Formula	Symmetry	System	Theory	Remark	Result
Sr₄Ti₅Si₄O₂₂(20-1) surface	C2/m	terminated by a half-occupied layer of Ti over 2 O, from the bulk band edges	HSE06	-	conduction band minimum below the vacuum level 4.25 eV
Cu₂PuBr₈	C2/m	-	r2SCAN+rVV10	-	saturation magnetisation μ_0M_s 0.14 T
chalcopyrite GaAlAs₂(101) surface	-	terminated by a half-occupied layer of As over Ga, As and Al	r2SCAN	-	perpendicular relaxation of the outermost arsenic atoms away from the slab's central plane -0.21 Å
hexagonal GaN	-	Cd_Ga-P_N	HSE06	Cd_Ga–P_N can rearrange into a lower defect	binding energy E_b (isolated defects minus complex) for E_F at midgap -0.18 eV; binding energy E_b (isolated defects minus complex) for E_F at the CBM -0.18 eV; binding energy E_b (isolated defects minus complex) for neutral pair from neutral constituents 0.63 eV
Gd2Sc2BI5	C2/m	-	r2SCAN+rVV10	-	monolayer EA 3.37 eV; layer thickness d (between outermost atomic centres) 6.30 Å; basal spacing of the crystal 9.12 Å; closest atomic contact between neighboring layers 3.68 Å
AgMg₂GaS₄	I-42m	V_Mg defect, in the growth limit that most favours this defect	r2SCAN with HSE06 band edges	further charges may be stable	defect formation energy at the valence band maximum (q = +4) 2.12 eV; defect formation energy at the valence band maximum (q = +3) 1.67 eV; defect formation energy at the valence band maximum (q = +2) 1.46 eV; defect formation energy at the valence band maximum (q = +1) 2.28 eV; defect formation energy at the valence band maximum (q = -1) 3.27 eV; defect formation energy at the valence band maximum (q = -2) 4.85 eV
Gd₃NbO₇(102) surface	P-1	terminated by O over O and O, from the bulk band edges	r2SCAN	-	ionisation energy 6.39 eV
WO₂Br₂	Cc	-	r2SCAN+rVV10	-	monolayer EA 5.71 eV; layer thickness d (between outermost atomic centres) 4.87 Å; layer strain upon isolation from the bulk 0.0 %; basal spacing of the crystal 7.59 Å; closest atomic contact between neighboring layers 3.80 Å
KBaFeO3	Cmce	(021) surface, ending in Ba over O, from the bulk band edges	HSE06	-	ionisation energy 4.08 eV
HgGa4As4Se	R3m	(01-120) surface, ending in Se over HgGa4As4 and, on the other side, ending in HgGa4As4 over Se	r2SCAN+rVV10	-	average surface formation energy 0.73 J/m^2; average isotropic surface stress (positive = tensile) 0.5 N/m
Ag₂CdSiTe₂Se₂(001) surface	C2	terminated by a half-occupied layer of Cd over Te, from the bulk band edges	HSE06	-	ionisation energy 5.69 eV
BaAg₂O₂	I4₁/amd	C_O defect	HSE06	further charges may be stable	(3+/2+) level relative to the valence band maximum 0.62 eV; (3+/2+) level's depth below the conduction band minimum 2.44 eV; (2+/+) level relative to the valence band maximum 0.80 eV; (2+/+) level's depth below the conduction band minimum 2.25 eV; (+/0) level relative to the valence band maximum 1.38 eV; donor ionization energy (+/0) 1.68 eV
Sn7GeO16	Immm	N on O's site, site 8l at 0 0.19 0.38	r2SCAN with HSE06 band edges	further charges may be stable	zero-phonon energy for hole capture at a centre of charge -1 2.54 eV; Franck–Condon relaxation energy on hole trapping by the -1 charge state 1.02 eV; mean phonon energy E_ph for capture of a hole by the -1 charge state 57 meV; Huang–Rhys factor (lower bound) for hole capture in the -1 charge state 18.0; classical activation barrier to radiationless hole capture at a centre of charge -1 0.57 eV; photoluminescence peak energy for radiative recombination of a valence-band hole with the defect in charge state -1 1.52 eV
Gd3Zn11	Immm	(100) surface, ending in Gd3Zn11 over Gd3Zn11	r2SCAN	-	isotropic surface stress f (tensile positive) 1.6 N/m
AgCuGa₂Te₂Se₂	C2	vanadium-on-Cu substitution	r2SCAN+rVV10 with HSE06 band edges	further charges may be stable	no. of unpaired electrons for defect charge +2 2; no. of unpaired electrons for defect charge +1 3
AgIn2AsS2	I-4m2	O on As's site, in the growth that favours it most	r2SCAN+rVV10 with HSE06 band edges	further charges may be stable	ΔH_f (E_F = E_VBM + E_g/2) 1.30 eV
CuMgVO₄	Cmcm	N_O defect, Wyckoff position 8f (0, 0.24, 0.53), at the chemical potential limit most favorable to the defect	r2SCAN with HSE06 band edges	further charges may be stable	ΔH_f (E_F = E_VBM + E_g/2) 3.07 eV
W₀.₈₉₇Mo₀.₁₀₃S₂	R3m	random substitutional alloy	HSE06	-	energy gap E_g from the VBM to the CB valley at k ≈ (0.33, 0.33, 0) 1.60 eV
scheelite-type SrZnF₄	-	Fᵢ defect	r2SCAN with HSE06 band edges	further charges may be stable	zero-phonon line for electron capture in charge state 0 4.76 eV; Franck–Condon shift for electron capture at charge 0 1.84 eV; mean phonon energy ħω for electron capture at q = 0 60 meV; lower bound on the HR factor for electron capture at charge 0 30.8; classical activation energy for non-radiative electron capture by a centre of charge 0 1.16 eV; PL band maximum ħω_max for radiative capture of a CBM electron in charge state 0 2.92 eV
CdZn₄Se₅	I-4m2	Dy_Cd defect, in the growth limit that most favours this defect	r2SCAN with HSE06 band edges	-	defect formation energy at the valence band maximum (q = +1) -0.31 eV; defect formation energy at the valence band maximum (q = 0) 1.78 eV
MgGeAs2	I-42d	As vacancy	HSE06	-	zero-phonon line for electron capture in charge state 0 0.91 eV; Franck–Condon shift for electron capture at charge 0 0.22 eV; mean phonon energy ħω for electron capture at q = 0 22 meV; lower bound on the HR factor for electron capture at charge 0 10.3; classical activation energy for non-radiative electron capture by a centre of charge 0 0.53 eV; PL band maximum ħω_max for radiative capture of a CBM electron in charge state 0 0.69 eV
AuOF	R-3	F on O's site, in equilibrium with the phases into which the crystal would decompose	r2SCAN with HSE06 band edges	-	ΔH_f (E_F = E_VBM + E_g/2) 1.29 eV
C₁₀H₁₂Br₁₀S₈(010) surface	P-1	terminated by 2 H over S, from the bulk band edges	HSE06	-	conduction band minimum below the vacuum level 4.04 eV
hexagonal GeO₂	-	Al_Ge-Hf_Ge	HSE06	-	total magnetic moment in charge state 0 1 μ_B; total magnetic moment in charge state -1 0 μ_B